Calculated properties

* ordered Ba₀.₇₅Sr₀.₂₅Si₂ (#155): PET-MAD-S 1.6 (machine-learned potential) bulk modulus 54 GPa